DFT results

1. OH-covered bixbyite-type In2O3(111) with 3.4 nm⁻² bridge-bonded OH, after one-for-one F-for-OH exchange of 1.1 OH nm⁻², 1.78 nm² cell: r2SCAN+rVV10 (remark: from a provisional projection) F-In ICOHP (avg.), added F attached to 2 In -2.85 eV, average covalent bond order ICOBI between F and In for newly added F bonded to 2 In 0.30